r2SCAN meta-GGA predicts that a (110) slab of ordered Hf<sub>0.2</sub>Zr<sub>0.8</sub>Zn (P4/mmm, tetragonal) (4.6-Å-thick slab) has a nearest-neighbor distance averaged over all atoms of 2.837 Å, a slab thickness d between the centres of the outermost atoms of 2.609 Å and a shortest nearest-neighbor distance of 2.802 Å.
DFT (PBEsol) predicts that L21 MnFe<sub>2</sub>Si has a density of states within about 0.4 eV of the Fermi energy of 0.816 states/eV per atom, a spin polarization near the Fermi level of 84.54 % and a largest on-site spin moment of 2.410 μB.
HISS predicts that Se incorporated on the O sublattice (Se<sub>O</sub>) (4-fold site) in Ca<sub>5</sub>Ir<sub>3</sub>O<sub>12</sub> (P-62m, hexagonal) (site fraction 1/24) has a density of states within about 0.4 eV of the Fermi energy of 0.181 states/eV per atom.
HSE06 hybrid DFT predicts that the (100) surface of BaMg2O3 (Immm) (7.1 Å film) has a surface energy γ of 1.23 J/m².